Simulation summary

We ran PBEsol ΔSCF on r²SCAN geometries on the point defect V_In in InGaZnO₄ (No. 10) (Ga and Zn ordered in rows, charge -3, on the In site with 6 O at 2.15 to 2.21 Å, atom: O with 1 Zn at 1.88 Å and 2 In at 2.06 Å, 2.4 Å from the defect) (remark: such values missed their lab check) and found that its O 1s core-level shift relative to the same site in the perfect crystal is -1.73 eV and its O 1s core-level binding energy shift relative to the average over O sites in the perfect crystal is -1.97 eV.